Simulation summary

r2SCAN+rVV10 gives wurtzite ZnO with Na on 16.7% of the cation sites and Y on 16.7% of the cation sites (stress-free, one quasi-random Zn32Na8Y8O48 cell, single domain) a clamped-ion C33 of 256 GPa.